Crystal	Space group	System	Functional	Density of states within about 0.2 eV of the Fermi energy [states/eV per atom]
intermetallic La2Cu3Ga6 (10-10) surface	P-62m	6.6 Å film	HSE06	0.610